First-principles data

[rev-vdW-DF2] Sc4Ru3Ga (R-3m), neutral Ru vacancy (8-fold site), 32-atom cell, from the pure elements (remark: doubtful: it includes the strain energy of another functional's geometry): formation energy = 1.59 eV
[GGA-PBEsol] orthorhombic MgV4O10 (Amm2), Cr substitutional on vanadium (8-fold site), 12.5% Cr-doped: density of states within about 0.4 eV of the Fermi level = 0.248 states/eV per atom, spin polarisation near the Fermi level = 58.92 %, net spin moment of the cell = 4.849 μB, largest spin moment on one atom = 0.827 μB
[GW (G0W0 from r2SCAN)] ScSCl (Pmmn), sheet, 2 layers: computed band gap = 4.16 eV
[PET-MAD-S 1.6+D3(BJ) (machine-learned potential)] monoclinic Sb3AsSe8 (Cm): highest zone-centre vibration of the computed cell = 265.0 cm⁻¹, energy of mixing from AsSe2 and SbSe2 in the C2/m structure = 4.717 meV/atom